Computed values

According to r2SCAN+rVV10, C₁₃H₁₈N₂O₆ (P1̄) has a mean Bader basin volume (C) of 8.5 Å³, a mean Bader basin volume (H) of 4.7 Å³, a mean Bader basin volume (O) of 17.0 Å³ and a mean Bader basin volume (N) of 13.8 Å³. At the DFT-r2SCAN level, Lu2Mo4O15 (P21/c) shows a mean Bader charge (Lu) of 2.33 e, a mean Bader charge (Mo) of 2.78 e and a mean Bader charge (O) of -1.05 e.